First-principles data

Fe2IrB2 (space group P4/mbm); r2SCAN; magnetic moment 0.00 μB per atom
rhombohedral BaCa₂MnPHF₄ (space group R-3m, No. 166); r2SCAN; magnetic moment 0.00 μB per atom
ScWAs3 (space group Cm); r2SCAN+rVV10; magnetic moment 0.00 μB per atom
hexagonal Mo₃PN₄ (space group P-6m2, No. 187); r2SCAN+rVV10 (remark: the magnetic order is undecided); magnetic moment 0.03 μB per atom
orthorhombic Ti₂SeS₂ (space group Fddd, No. 70); r2SCAN+rVV10 (remark: the magnetic order is undecided); magnetic moment 0.00 μB per atom
orthorhombic CoNi₅Al₂ (space group Amm2, No. 38); r2SCAN (remark: the magnetic order is undecided); magnetic moment 0.00 μB per atom
Y2CrO6 (space group P-1); r2SCAN; magnetic moment 0.00 μB per atom
cubic YNi₂Au₃ (space group F-43m, No. 216); r2SCAN; magnetic moment 0.00 μB per atom
Al2GeSiTe6 (space group P-1); r2SCAN+rVV10; magnetic moment 0.00 μB per atom
LaVAl2 (space group C2/m); r2SCAN; magnetic moment 0.05 μB per atom
orthorhombic CrGa₄Ge (space group Pnnm, No. 58); r2SCAN; magnetic moment 0.00 μB per atom
VAg2As2 (space group C2/m); r2SCAN+rVV10 (remark: the magnetic order is undecided); magnetic moment 0.00 μB per atom